DFT results

Q: What does r2SCAN meta-GGA give for sodium aluminum niobium oxide (Na2AlNbO5) in Cc?
A: The magnetic moment per atom is 0.0 μB per atom.

Q: What does r2SCAN+rVV10 give for magnesium zirconium nitride (Mg4Zr7N11) in C2/m?
A: The magnetic moment per atom is 0.0 μB per atom.